Relaxed structures from a DFT study of CH2CH2OH adsorbed on Rh(111) precovered with 3.0 CH2CHCH2 per nm²

They can include metastable forms and reference structures, such as a clean host or a free molecule. Learned potentials proposed many of the starting structures, and made any amorphous part.

A slab (C11H20ORh64), relaxed in rev-vdW-DF2 with the first 32 atoms held:
96
Lattice="10.7803 0 0 -5.3901 9.336 0 0 0 22.5" pbc="T T F"
Rh 0 1.556 6
Rh 2.695 1.556 6
Rh 5.39 1.556 6
Rh 8.085 1.556 6
Rh -1.347 3.89 6
Rh 1.347 3.89 6
Rh 4.043 3.89 6
Rh 6.738 3.89 6
Rh -2.695 6.224 6
Rh 0 6.224 6
Rh 2.695 6.224 6
Rh 5.39 6.224 6
Rh -4.043 8.558 6
Rh -1.348 8.558 6
Rh 1.348 8.558 6
Rh 4.043 8.558 6
Rh 1.347 0.778 8.2
Rh 4.043 0.778 8.2
Rh 6.738 0.778 8.2
Rh 9.433 0.778 8.2
Rh 0 3.112 8.2
Rh 2.695 3.112 8.2
Rh 5.39 3.112 8.2
Rh 8.085 3.112 8.2
Rh -1.347 5.446 8.2
Rh 1.347 5.446 8.2
Rh 4.043 5.446 8.2
Rh 6.738 5.446 8.2
Rh -2.695 7.78 8.2
Rh 0 7.78 8.2
Rh 2.695 7.78 8.2
Rh 5.39 7.78 8.2
Rh 9.427 2.337 10.34
Rh 5.382 0.004 10.398
Rh 10.771 0.001 10.38
Rh 1.354 2.34 10.368
Rh 4.053 2.334 10.361
Rh 6.721 2.339 10.383
Rh -0.007 4.681 10.385
Rh 2.694 4.663 10.37
Rh 5.388 4.678 10.398
Rh 8.068 4.667 10.368
Rh -1.354 7.007 10.387
Rh 1.332 7.001 10.358
Rh 4.035 7.001 10.39
Rh 6.725 6.998 10.355
Rh -2.688 9.325 10.391
Rh 2.691 9.321 10.382
Rh 8.1 1.549 12.493
Rh -0.005 1.564 12.513
Rh 2.706 1.56 12.514
Rh -1.373 3.902 12.488
Rh 4.01 3.904 12.504
Rh -2.733 6.219 12.494
Rh 2.648 6.201 12.512
Rh -4.047 8.573 12.499
Rh 1.347 8.558 12.502
Rh 5.396 1.573 12.625
Rh 1.314 3.861 12.649
Rh -0.021 6.223 12.625
Rh 5.361 6.246 12.639
Rh 6.742 3.892 12.722
Rh -1.376 8.555 12.739
Rh 4.017 8.569 12.729
H 0.321 2.209 14.607
C 0.81 3.221 14.601
H 2.799 4.679 14.618
C 5.738 1.907 14.687
C 6.038 3.334 14.749
C -0.225 6.527 14.701
C 5.229 6.691 14.707
C -0.54 7.948 14.742
C 4.924 8.119 14.712
C 7.362 3.853 14.784
C -1.864 8.464 14.819
C 3.608 8.651 14.825
H -5.016 8.808 14.88
H 6.58 1.263 14.984
H 8.193 3.158 14.96
H 0.068 3.932 14.998
H 5.209 3.992 15.028
H -1.041 5.872 15.04
H -2.675 7.756 15.027
H 0.288 8.629 14.967
H 4.436 6.063 15.133
H 0.742 6.249 15.143
H 6.213 6.45 15.129
H 2.796 7.971 15.107
H 3.361 0.128 15.227
H 8.877 0.345 15.175
H 4.805 1.629 15.192
H 2.682 2.306 15.15
H 7.531 4.859 15.175
C 2.03 3.138 15.501
O 2.761 4.36 15.56
H 1.733 2.916 16.543

A slab (C11H20ORh64), relaxed in rev-vdW-DF2 with the first 32 atoms held:
96
Lattice="10.7803 0 0 -5.3901 9.336 0 0 0 22.5" pbc="T T F"
Rh 0 1.556 6
Rh 2.695 1.556 6
Rh 5.39 1.556 6
Rh 8.085 1.556 6
Rh -1.347 3.89 6
Rh 1.347 3.89 6
Rh 4.043 3.89 6
Rh 6.738 3.89 6
Rh -2.695 6.224 6
Rh 0 6.224 6
Rh 2.695 6.224 6
Rh 5.39 6.224 6
Rh -4.043 8.558 6
Rh -1.348 8.558 6
Rh 1.348 8.558 6
Rh 4.043 8.558 6
Rh 1.347 0.778 8.2
Rh 4.043 0.778 8.2
Rh 6.738 0.778 8.2
Rh 9.433 0.778 8.2
Rh 0 3.112 8.2
Rh 2.695 3.112 8.2
Rh 5.39 3.112 8.2
Rh 8.085 3.112 8.2
Rh -1.347 5.446 8.2
Rh 1.347 5.446 8.2
Rh 4.043 5.446 8.2
Rh 6.738 5.446 8.2
Rh -2.695 7.78 8.2
Rh 0 7.78 8.2
Rh 2.695 7.78 8.2
Rh 5.39 7.78 8.2
Rh 0.004 0.012 10.366
Rh 2.694 0.006 10.379
Rh 5.376 0.003 10.376
Rh 8.069 0.003 10.357
Rh 1.347 2.334 10.378
Rh 4.045 2.338 10.373
Rh 6.725 2.346 10.383
Rh 9.423 2.34 10.37
Rh -2.696 4.674 10.376
Rh -0.001 4.663 10.372
Rh 2.7 4.66 10.38
Rh 5.393 4.677 10.393
Rh -4.042 7.007 10.382
Rh -1.354 7.006 10.384
Rh 1.342 6.999 10.398
Rh 4.043 6.998 10.391
Rh -1.359 3.892 12.489
Rh 4.073 3.896 12.505
Rh 1.321 8.54 12.512
Rh -4.079 8.597 12.502
Rh 4.019 8.583 12.499
Rh 5.385 1.521 12.597
Rh -0.041 1.571 12.619
Rh 2.715 1.582 12.611
Rh 8.068 1.56 12.596
Rh 1.343 3.869 12.611
Rh 6.752 3.906 12.635
Rh -2.695 6.229 12.608
Rh -0.012 6.192 12.61
Rh 2.681 6.228 12.57
Rh -1.396 8.574 12.601
Rh 5.381 6.262 12.667
C 6.12 1.097 14.559
C 7.325 1.924 14.594
C 0.134 2.154 14.645
C 2.628 2.266 14.62
C 1.348 2.977 14.604
C -0.582 6.065 14.647
C -1.901 6.691 14.604
C -1.958 8.15 14.61
C 7.134 3.378 14.655
H 6.295 0.035 14.804
O 2.817 6.227 14.84
C 5.276 6.519 14.752
H 3.496 2.883 14.904
H -2.936 8.566 14.891
H -0.76 2.677 15.008
H -0.579 5.03 15.012
H 3.048 5.283 14.958
H -2.751 6.138 15.04
H 3.735 8.044 14.973
H 0.249 1.168 15.128
H 5.238 1.481 15.1
H 8.222 1.494 15.069
H 6.19 3.688 15.133
H 7.99 3.938 15.056
H 1.293 3.971 15.083
H 0.226 6.66 15.101
H 6.058 7.24 15.05
H -1.139 8.662 15.139
H 2.637 1.306 15.162
H 5.535 5.546 15.203
C 3.96 7.011 15.3
H 3.942 6.987 16.409

A slab (C11H20ORh64), relaxed in rev-vdW-DF2 with the first 32 atoms held:
96
Lattice="10.7803 0 0 -5.3901 9.336 0 0 0 22.5" pbc="T T F"
Rh 0 1.556 6
Rh 2.695 1.556 6
Rh 5.39 1.556 6
Rh 8.085 1.556 6
Rh -1.347 3.89 6
Rh 1.347 3.89 6
Rh 4.043 3.89 6
Rh 6.738 3.89 6
Rh -2.695 6.224 6
Rh 0 6.224 6
Rh 2.695 6.224 6
Rh 5.39 6.224 6
Rh -4.043 8.558 6
Rh -1.348 8.558 6
Rh 1.348 8.558 6
Rh 4.043 8.558 6
Rh 1.347 0.778 8.2
Rh 4.043 0.778 8.2
Rh 6.738 0.778 8.2
Rh 9.433 0.778 8.2
Rh 0 3.112 8.2
Rh 2.695 3.112 8.2
Rh 5.39 3.112 8.2
Rh 8.085 3.112 8.2
Rh -1.347 5.446 8.2
Rh 1.347 5.446 8.2
Rh 4.043 5.446 8.2
Rh 6.738 5.446 8.2
Rh -2.695 7.78 8.2
Rh 0 7.78 8.2
Rh 2.695 7.78 8.2
Rh 5.39 7.78 8.2
Rh 0 0.007 10.378
Rh 8.073 0.007 10.385
Rh 1.333 2.341 10.353
Rh 4.046 2.328 10.354
Rh 6.741 2.324 10.356
Rh 9.421 2.339 10.396
Rh -2.679 4.668 10.391
Rh -0.01 4.673 10.385
Rh 2.673 4.671 10.37
Rh 5.396 4.681 10.365
Rh -1.36 7.008 10.361
Rh 1.346 7.021 10.395
Rh 4.044 7.006 10.358
Rh 6.731 7.008 10.389
Rh -2.708 9.325 10.381
Rh -0.012 9.323 10.389
Rh -0.014 1.559 12.498
Rh 2.69 1.584 12.492
Rh 5.349 1.569 12.502
Rh 4.045 3.858 12.502
Rh 6.728 3.886 12.503
Rh -2.737 6.217 12.512
Rh 2.68 6.239 12.517
Rh -0.02 6.261 12.502
Rh 4.04 8.569 12.495
Rh 8.068 1.569 12.607
Rh 1.352 3.906 12.609
Rh 5.332 6.202 12.642
Rh -1.395 8.557 12.634
Rh -1.346 3.927 12.745
Rh -4.079 8.577 12.722
Rh 1.345 8.566 12.73
H 6.616 4.867 14.617
H 3.338 6.108 14.552
C 4.46 6.054 14.565
C 6.738 0.348 14.708
C 7.816 1.324 14.688
C -0.267 3.508 14.743
C 1.125 3.924 14.698
C -3.289 8.177 14.744
C -1.878 8.556 14.696
H 4.381 3.899 14.819
C -1.363 4.41 14.832
C 1.565 8.285 14.834
C -4.34 9.135 14.78
H 5.728 0.74 14.883
H 1.318 0.845 14.972
H -0.463 2.453 14.962
H -1.13 5.467 15.018
H -3.525 7.141 15.016
H 3.701 0.244 15.052
H 8.771 0.946 15.081
H 7.532 2.3 15.098
H 1.843 3.202 15.108
H 1.31 4.948 15.055
H 4.801 6.955 15.103
H 2.576 7.963 15.1
H 0.773 7.646 15.23
H -1.211 7.824 15.169
H 5.46 8.846 15.168
H -2.288 4.072 15.3
C 4.821 4.798 15.335
O 6.222 4.639 15.503
H 4.392 4.819 16.354

A slab (C11H20ORh64), relaxed in rev-vdW-DF2 with the first 32 atoms held:
96
Lattice="10.7803 0 0 -5.3901 9.336 0 0 0 22.5" pbc="T T F"
Rh 0 1.556 6
Rh 2.695 1.556 6
Rh 5.39 1.556 6
Rh 8.085 1.556 6
Rh -1.347 3.89 6
Rh 1.347 3.89 6
Rh 4.043 3.89 6
Rh 6.738 3.89 6
Rh -2.695 6.224 6
Rh 0 6.224 6
Rh 2.695 6.224 6
Rh 5.39 6.224 6
Rh -4.043 8.558 6
Rh -1.348 8.558 6
Rh 1.348 8.558 6
Rh 4.043 8.558 6
Rh 1.347 0.778 8.2
Rh 4.043 0.778 8.2
Rh 6.738 0.778 8.2
Rh 9.433 0.778 8.2
Rh 0 3.112 8.2
Rh 2.695 3.112 8.2
Rh 5.39 3.112 8.2
Rh 8.085 3.112 8.2
Rh -1.347 5.446 8.2
Rh 1.347 5.446 8.2
Rh 4.043 5.446 8.2
Rh 6.738 5.446 8.2
Rh -2.695 7.78 8.2
Rh 0 7.78 8.2
Rh 2.695 7.78 8.2
Rh 5.39 7.78 8.2
Rh 8.081 0.006 10.353
Rh 10.773 0.002 10.399
Rh -1.35 2.341 10.382
Rh 1.341 2.325 10.364
Rh 4.035 2.332 10.377
Rh 6.733 2.344 10.355
Rh -0.007 4.674 10.366
Rh 2.706 4.672 10.401
Rh 5.38 4.664 10.379
Rh 8.068 4.67 10.397
Rh -1.356 7.004 10.364
Rh 1.348 7.013 10.381
Rh 4.033 6.998 10.356
Rh 6.723 7.001 10.368
Rh -2.7 9.326 10.387
Rh 0.002 9.32 10.402
Rh 2.678 1.553 12.513
Rh 5.371 1.552 12.494
Rh 8.083 1.583 12.489
Rh 1.334 3.903 12.493
Rh -0.018 6.226 12.497
Rh 5.353 6.229 12.491
Rh 4.04 8.59 12.511
Rh -1.357 3.915 12.556
Rh 6.707 3.87 12.615
Rh 2.646 6.228 12.636
Rh -2.721 6.256 12.58
Rh -1.351 8.549 12.627
Rh -4.092 8.552 12.612
Rh 0.001 1.595 12.676
Rh 4.017 3.879 12.733
Rh 1.347 8.62 12.688
C -2.822 7.187 14.59
C -4.076 7.929 14.642
C 2.557 8.071 14.585
H 3.607 8.441 14.629
C 6.297 3.73 14.687
C 4.926 4.228 14.727
C 2.389 6.634 14.695
C -1.581 7.945 14.651
C 0.093 1.813 14.76
C 3.763 3.415 14.809
O -1.361 3.822 14.817
C 1.536 9.051 14.764
H 8.693 3.169 14.888
H 5.822 7.342 14.932
H 7.264 0.739 14.961
H 3.887 2.345 15.014
H 6.39 2.683 15.016
H 0.658 3.893 15.02
H 4.827 5.294 14.957
H -2.797 6.146 14.957
H 1.397 6.316 15.049
H -0.719 7.355 14.984
H 1.105 1.501 15.069
H -0.626 1.092 15.193
H 2.841 3.85 15.201
H 7.01 4.39 15.199
H 3.197 6.114 15.22
H -4.034 8.887 15.176
H -1.645 8.927 15.151
C -0.145 3.195 15.316
H 0.624 8.773 15.294
H -0.216 3.189 16.422

A slab (C11H20ORh64), relaxed in rev-vdW-DF2 with the first 32 atoms held:
96
Lattice="10.7803 0 0 -5.3901 9.336 0 0 0 22.5" pbc="T T F"
Rh 0 1.556 6
Rh 2.695 1.556 6
Rh 5.39 1.556 6
Rh 8.085 1.556 6
Rh -1.347 3.89 6
Rh 1.347 3.89 6
Rh 4.043 3.89 6
Rh 6.738 3.89 6
Rh -2.695 6.224 6
Rh 0 6.224 6
Rh 2.695 6.224 6
Rh 5.39 6.224 6
Rh -4.043 8.558 6
Rh -1.348 8.558 6
Rh 1.348 8.558 6
Rh 4.043 8.558 6
Rh 1.347 0.778 8.2
Rh 4.043 0.778 8.2
Rh 6.738 0.778 8.2
Rh 9.433 0.778 8.2
Rh 0 3.112 8.2
Rh 2.695 3.112 8.2
Rh 5.39 3.112 8.2
Rh 8.085 3.112 8.2
Rh -1.347 5.446 8.2
Rh 1.347 5.446 8.2
Rh 4.043 5.446 8.2
Rh 6.738 5.446 8.2
Rh -2.695 7.78 8.2
Rh 0 7.78 8.2
Rh 2.695 7.78 8.2
Rh 5.39 7.78 8.2
Rh 5.386 0.008 10.364
Rh 8.092 0.004 10.376
Rh 1.332 2.347 10.363
Rh 4.044 2.334 10.363
Rh 6.745 2.328 10.386
Rh 9.419 2.342 10.374
Rh -0.011 4.678 10.386
Rh 2.697 4.677 10.386
Rh 5.39 4.682 10.373
Rh 8.083 4.667 10.356
Rh -4.047 7.009 10.381
Rh -1.331 6.998 10.379
Rh 1.345 7.003 10.392
Rh 4.032 6.995 10.381
Rh -2.717 9.322 10.383
Rh 5.386 9.327 10.365
Rh 0.009 1.561 12.514
Rh 2.648 1.557 12.5
Rh 1.326 3.874 12.507
Rh 6.752 3.914 12.481
Rh -2.675 6.231 12.503
Rh -1.353 8.585 12.51
Rh 1.311 8.609 12.507
Rh 4.019 8.555 12.492
Rh 5.342 1.609 12.627
Rh -1.383 3.894 12.612
Rh 4.013 3.898 12.562
Rh 5.42 6.211 12.609
Rh 2.684 6.252 12.619
Rh 8.084 1.525 12.719
Rh -0.012 6.251 12.722
Rh -4.046 8.565 12.705
C 4.83 2.708 14.404
H 4.221 3.702 14.399
C 9.112 2.016 14.645
H 4.899 0.245 14.707
H -0.669 1.547 14.732
C -1.68 3.472 14.673
C 0.963 5.744 14.699
C 2.314 6.285 14.693
C 5.817 6.39 14.675
C 5.805 7.84 14.71
C 7.98 1.177 14.829
H 0.897 4.656 14.845
C -0.221 6.52 14.835
C -3.819 8.655 14.83
H 3.001 1.707 14.949
H 5.784 3.03 14.857
H 6.787 5.941 14.938
H 4.827 8.316 14.87
H 8.152 3.906 15.023
H 8.151 0.129 15.094
H 3.054 5.617 15.148
H 2.397 7.317 15.063
H -0.115 7.562 15.145
H -2.872 8.196 15.129
H 1.437 0.343 15.188
H -0.818 3.909 15.19
H 4.982 5.899 15.186
H -1.135 6.04 15.192
H 7.063 1.586 15.251
C 4.03 1.833 15.366
O 4.649 0.58 15.609
H 3.928 2.32 16.354

A slab (C9H15Rh64), relaxed in rev-vdW-DF2 with the first 32 atoms held:
88
Lattice="10.7803 0 0 -5.3901 9.336 0 0 0 22.5" pbc="T T F"
Rh 0 1.556 6
Rh 2.695 1.556 6
Rh 5.39 1.556 6
Rh 8.085 1.556 6
Rh -1.347 3.89 6
Rh 1.347 3.89 6
Rh 4.043 3.89 6
Rh 6.738 3.89 6
Rh -2.695 6.224 6
Rh 0 6.224 6
Rh 2.695 6.224 6
Rh 5.39 6.224 6
Rh -4.043 8.558 6
Rh -1.348 8.558 6
Rh 1.348 8.558 6
Rh 4.043 8.558 6
Rh 1.347 0.778 8.2
Rh 4.043 0.778 8.2
Rh 6.738 0.778 8.2
Rh 9.433 0.778 8.2
Rh 0 3.112 8.2
Rh 2.695 3.112 8.2
Rh 5.39 3.112 8.2
Rh 8.085 3.112 8.2
Rh -1.347 5.446 8.2
Rh 1.347 5.446 8.2
Rh 4.043 5.446 8.2
Rh 6.738 5.446 8.2
Rh -2.695 7.78 8.2
Rh 0 7.78 8.2
Rh 2.695 7.78 8.2
Rh 5.39 7.78 8.2
Rh 9.423 2.339 10.345
Rh 5.38 0.007 10.399
Rh 1.35 2.33 10.359
Rh 4.054 2.333 10.366
Rh 6.721 2.34 10.386
Rh -0.014 4.686 10.373
Rh 2.704 4.671 10.356
Rh 5.393 4.678 10.398
Rh 8.062 4.668 10.376
Rh -1.355 7.008 10.386
Rh 1.333 7.008 10.36
Rh 4.041 7.011 10.387
Rh 6.728 7.001 10.359
Rh -2.685 9.323 10.393
Rh 2.688 9.326 10.381
Rh 5.382 9.328 10.37
Rh -0.002 1.587 12.508
Rh 2.675 1.578 12.523
Rh 8.107 1.558 12.499
Rh -1.34 3.888 12.506
Rh 1.339 3.89 12.521
Rh 4.001 3.912 12.51
Rh -2.73 6.214 12.498
Rh 2.658 6.211 12.506
Rh -4.053 8.584 12.503
Rh 1.344 8.566 12.504
Rh 5.387 1.573 12.62
Rh -0.016 6.211 12.626
Rh 5.36 6.252 12.634
Rh 6.749 3.889 12.724
Rh -1.378 8.549 12.736
Rh 4.021 8.588 12.72
C 5.648 1.924 14.687
C 5.967 3.347 14.733
C -0.214 6.491 14.704
C 5.1 6.665 14.694
C -0.548 7.91 14.744
C 4.868 8.107 14.714
C 7.292 3.858 14.801
C -1.876 8.418 14.813
C 3.582 8.711 14.809
H -5.041 8.75 14.904
H 6.467 1.272 15.027
H 8.115 3.161 15.002
H 5.139 4.025 14.963
H 4.237 6.074 15.039
H -2.685 7.703 15.009
H 0.271 8.6 14.973
H -1.009 5.816 15.05
H 0.763 6.233 15.133
H 2.728 8.079 15.077
H 3.338 0.079 15.223
H 8.903 0.411 15.153
H 4.688 1.671 15.153
H 7.46 4.867 15.185
H 6.036 6.355 15.177
